DFT results

* Sb2Te3, recoiling Sb atom, tetradymite structure, bonded to 6 Te, 140-atom cell at 0 K, at r2SCAN+rVV10's lattice, kicked along [-0.49 -0.51 1 -0.26], 24° from pointing at a bonded neighbour, on a line that passes 1.3 Å from the Te atom 2.9 Å ahead, one trajectory after a recoil of 13.1 eV: r2SCAN molecular dynamics (remark: there may be one vacancy fewer) number of vacant Sb sites left 2, number of vacant Te sites left 0.00